Calculated properties

When the (O_N–P_Si) defect complex in β-Si₃N₄ (q = 0, N site (3 × Si, 1.73 Å)) is calculated with r2SCAN, the Bader charge of N (mean over 2 atoms 3.4 Å from the defect's centre) is -2.31 e, the Bader charge of N (one atom 3.6 Å from the defect's centre) is -2.29 e, the Bader charge of N (one atom 4.0 Å from the defect's centre) is -2.31 e, the Bader charge of N (one atom 4.1 Å from the defect's centre) is -2.31 e and the Bader charge of N (one atom 4.3 Å from the defect's centre) is -2.32 e.